Simulation summary

crystal, case, method, Si–O_LG distance (LG: leaving group) [angstrom]
"first intermediate (INT1) of the SiF3-OSiH3 + HF2⁻ reaction in water (Si–O bond cleavage, cluster model of SiO2)", "1 further explicit water, etchant at 1 mol/L, associative path; at this point: adduct", B3LYP-D4/C-PCM, 1.667